amorphous SiO$_{2}$ with 4.1 OH/nm², band of the Si-O stretch of OH bonded to Si (mixed with the motion of the slab's own bonds; 4 modes per cell) at the reacting site before the step O-H* + SiMe2(NMe2)2 → O-SiMe(NMe2)2* + CH4, cell area 1.5 nm² by PBEsol (remark: not checked against measurements; one small patch, and a learned potential made the glass; rough, from few k-points) -> I$_{IR}$ per cell (in-plane, x + y) 580 km/mol
clean Si(001)-(2×1) surface, band of the scissor of SiH2 bonded to C and Si (mixed with the antisymmetric deformation of SiH3 bonded to Si; one mode per cell) at the reacting site after the step Si2H6(g) → Si2H5* + H* (at the two atoms of one dimer (bare Si and bare C)), cell area 2.4 nm² by PBEsol (remark: not checked against measurements; the product may have lower forms) -> IR intensity per cell from the dynamic dipole normal to the surface 4.1 km/mol
β-Si3N4(0001) with 6.0 NH2 and 6.0 NH per nm², band of the umbrella of CH3 bonded to O (3 modes per cell) at the reacting site after the step N-H* + Hf(OMe)4 → N-Hf(OMe)3* + MeOH, 1.5 nm² cell by PBEsol (remark: not checked against measurements; the product may have lower forms) -> IR intensity per cell from the dynamic dipole normal to the surface 0.8 km/mol
Ge(100)-(2×1) with coadsorbed OH and H (one pair per dimer, all OH along one edge of the dimer row), band of the Ge-H stretch of GeH bonded to three Ge (one mode per cell) at the reacting site before the step O-H* + MoO2Cl2 → O-MoO2Cl* + HCl, cell area 1.3 nm² by r²SCAN+rVV10 (remark: not checked against measurements; this method's intensities are noisy on Si and Ge, and weak ones by twofold or more) -> IR intensity per cell from the dynamic dipole normal to the surface 23 km/mol